DFT results

At the RPBE at r2SCAN's lattice level, B on Si's site next to a vacancy of N in Si2N2O (space group Cmc21) (charge 0, C1 symmetry, local vibrational mode: the 2nd highest of 2, mostly of atoms other than the defect's B, in a phonon gap) (remark: its lab check passed, but had no case like this; may lie within the host's longitudinal optical band) shows a harmonic frequency of 777 cm-1. According to rev-vdW-DF2//r2SCAN+rVV10, AlCl3 adsorbed on hydroxylated β-Ga2O3(010) with 5.8 terminal OH and 5.8 bridging OH per nm² (undissociated, 0.73 molecules/nm²) (remark: not checked against measurements; counts from the monomer, though the vapour can be largely dimers; at best metastable, as a reacted form is lower in r2SCAN+rVV10) has a binding energy to the surface (negative if bound) of -2.28 eV. At the r2SCAN+rVV10 level, one H2O molecule in amorphous SiOCN network in which 11% of the atoms are hydrogen (simulation cell Si40O40N18C10H14) (remark: not checked against measurements; the glass is a bond-switching model; for the intact gas, which may also react with the glass) shows a median over 5 cells of the minimum solution energy (relative to the free gas, negative if bound) of -0.74 eV and a median solution energy over 5 cells with zero-point correction (most favourable site in each, relative to the free gas, negative if bound) of -0.65 eV. According to r2SCAN+rVV10, initially bare α-Al2O3(0001) with 7.3 × 10¹⁴ O atoms/cm² each replaced by 2 F (simulation cell with a 1.37 nm² cross-section parallel to the surface) (remark: a rebuilt layer, which a real surface needn't reach) has a VBM of the upper half of the slab vs. vacuum of -9.09 eV and a LUMO energy of the top half of the slab with respect to the vacuum level of -2.42 eV. At the HSE06-D3(BJ)//r2SCAN+rVV10 level, the reaction O-H* + SiMeCl3 → O-SiMeCl2* + HCl (first ligand exchange) on α-cristobalite SiO2(101) with 4.9 single silanols per nm² (1.63 nm² cell) (remark: not checked against measurements) shows a reactant adsorption energy (negative if bound) of -0.59 eV, a reaction energy after byproduct desorption, relative to the separated reactants of -0.52 eV, a ΔE_rxn (separated reactants → separated products, best site found) of -0.64 eV, a relative energy of the adsorbed product state before desorption (separated reactants = 0) of -1.00 eV and a desorption energy of the gaseous byproduct of 0.48 eV. According to G0W0@r2SCAN + r2SCAN relaxation energies, an interstitial P atom in periclase (MgO) (remark: a lower state may be missing; the host's gap may be too narrow; not converged with the cell's size; not checked against measurements) has an ε(0/-) − Ev of 4.63 eV. At the HSE06 ΔSCF on r2SCAN+rVV10 geometries level, an N atom (in H6HfN3; bonded to 2 H and Hf; accepting an H bond from N; one of 3 alike) of the adsorbed product of the step N-HfCl(NH2)2* + NH3 → N-Hf(NH2)3* + HCl (earlier: HfCl4 binds at N-H and loses Cl as HCl, then NH3 replaces the grafted group's Cl with NH2, releasing HCl (twice)) on β-Si3N4(0001) slab terminated by 6.0 NH2 and 6.0 NH per square nanometer of surface (surface concentration Γ = 0.67 nm⁻²) (remark: not checked against measurements; the product may have lower forms) shows a ΔBE(N 1s) vs. gas-phase NH3 (reference N bonded to 3 H) of -4.36 eV. According to HSE06 ΔSCF, a Zn atom (bonded to 4 O at 1.92 to 2.07 Å; 0.8 Å into the amorphous In3GaZn2O8 from the interface) in a stack of amorphous In3GaZn2O8 with an amorphous Al2O3 overlayer (remark: atoms' shifts narrowly missed their lab check; one small model of the interface) has a Zn 2p XPS peak shift towards higher binding energy from the average position inside the amorphous In3GaZn2O8 of 0.33 eV.